Simulation summary

formula; system; method; remark; NQCC C_Q for ¹⁷O [MHz]
low-density amorphous InGaZnO4 (5.24 g/cm³); O atom (bonded to 1 In and 2 Ga at 1.86 to 2.17 Å), quenched, defect-free, sample ID 6; LAK on r²SCAN geometries; "such values missed their lab check; a learned potential made the glass"; 4.40